First-principles data

Within r2SCAN, a Ga atom (bonded to 3 O and 1 H; to 4 O without the defect; 1.67 Å from the defect) at an O vacancy holding one H (charge +1; as H on metal; the missing O was bonded to 1 Ga and 2 Zn; nearest metals Ga at 1.7 Å, Zn at 2.0 Å, Ga at 3.0 Å, Zn at 3.1 Å and Ga at 3.7 Å) in amorphous InGaZnO4 of low density (5.53 g/cm³) (remark: not checked against measurements; a learned potential made the glass; without the cell's charged background, about 0.2 eV higher per unit of positive charge; with the core hole its sign may differ) is found to have a Ga 1s binding energy shift without final-state effects, relative to the Ga average in the defect-free film of 0.51 eV and an initial-state Ga 1s core-level shift (CLS) from the same atom's binding energy in the pristine structure of 0.66 eV.